Calculated properties

According to r2SCAN on HSE06 geometries, a defect pair of the nitrogen vacancy and substitutional scandium on the aluminum site in wurtzite aluminum nitride (charge 0, spin 1/2, about Cs symmetry, nucleus: N with 4 Al at 1.87 to 1.89 Å, 3.62 Å from the atom with the most spin, mean of 2 alike) (remark: in a test radical the isotropic part was over 25% off the all-electron value) has an a_iso(¹⁴N) of 22.1 MHz and a ¹⁴N dipolar HFCC A_dip (A∥ = A_iso + 2A_dip) of 2.46 MHz.